First-principles data

At the HSE06//r2SCAN+rVV10 level, the removal of one surface atom as GeCl(g) on dimerized Ge(100)-(2×1) surface with one Cl per dimer atom, after 12.5 O/nm² are adsorbed (1.28 nm² surface cell) (remark: not checked against measurements; a rebuilt layer, which a real surface needn't reach; an upper bound) shows an energy required for removal at the least strongly held site found, any ligands being taken from the surface of 3.89 eV.
According to r2SCAN+rVV10, the removal of one surface atom as SiCl3(g) on Si$_{0.5}$Ge$_{0.5}$(100)-(2×1) with one H per dimer atom, after taking up 2.4 HCl per nm² (1.23 nm² surface cell) (remark: not checked against measurements; a rebuilt layer, which a real surface needn't reach; an upper bound; one random arrangement of the alloy) has an energy required for removal at the least strongly held site found, any ligands being taken from the surface of 3.00 eV.
At the RPBE//r2SCAN+rVV10 level, the removal of one surface atom as H2O(g) on fluorinated (0001)-oriented α-phase Al$_2$O$_3$ with 15.3 bridging F nm⁻², loaded with 5.8 HF nm⁻² (1.37 nm² surface cell) (remark: not checked against measurements; a rebuilt layer, which a real surface needn't reach; an upper bound) shows an energy required for removal at the least strongly held site found, any ligands being taken from the surface of 1.31 eV.
According to rev-vdW-DF2//r2SCAN+rVV10, the removal of one surface atom as H2O(g) on initially clean, siloxane-terminated α-quartz SiO$_2$(0001) surface after adsorption of 2.8 HCl molecules per nm² (1.44 nm² surface cell) (remark: not checked against measurements; a rebuilt layer, which a real surface needn't reach; an upper bound) has an energy required for removal at the least strongly held site found, any ligands being taken from the surface of 2.15 eV.
According to RPBE//r2SCAN+rVV10, the removal of one surface atom as GaF(g) on initially bare GaAs(110), after adsorbing 22.2 F per nm² (1.35 nm² cell) (remark: not checked against measurements; a rebuilt layer, which a real surface needn't reach; an upper bound) has an energy required for removal at the least strongly held site found, any ligands being taken from the surface of 0.79 eV.
At the rev-vdW-DF2//r2SCAN+rVV10 level, the removal of one surface atom as SiI4(g) on I adsorbed on clean Si(100)-p(2×2) with tilted dimers, 13.5 atoms/nm² (1.18 nm² surface cell) (remark: not checked against measurements; a rebuilt layer, which a real surface needn't reach; an upper bound) shows an energy required for removal at the least strongly held site found, any ligands being taken from the surface of 0.25 eV.
According to HSE06//r2SCAN+rVV10, the removal of one surface atom as CCl4(g) on diamond(100)(2×1) + 19.8 Cl/nm², adsorbed on the bare symmetric-dimer surface (1.01 nm² surface cell) (remark: not checked against measurements; a rebuilt layer, which a real surface needn't reach; an upper bound; r2SCAN+rVV10's magnetism here may be an artefact) has an energy required for removal at the least strongly held site found, any ligands being taken from the surface of 0.41 eV.
At the rev-vdW-DF2//r2SCAN+rVV10 level, the removal of one surface atom as H2O(g) on hydroxylated, reconstructed SrO-terminated (001) surface of tetragonal SrTiO$_3$, with OH bridging two Sr and lattice OH, after adsorbing 5.0 HF per nm² (1.21 nm² surface cell) (remark: not checked against measurements; a rebuilt layer, which a real surface needn't reach; an upper bound) shows an energy required for removal at the least strongly held site found, any ligands being taken from the surface of 0.73 eV.
At the r2SCAN+rVV10 level, the removal of one surface atom as CF4(g) on pristine 4H-SiC(11-20) slab after HF adsorption at 7.5 per nm² (1.07 nm² surface cell) (remark: not checked against measurements; an upper bound) shows an energy required for removal at the least strongly held site found, any ligands being taken from the surface of 14.11 eV.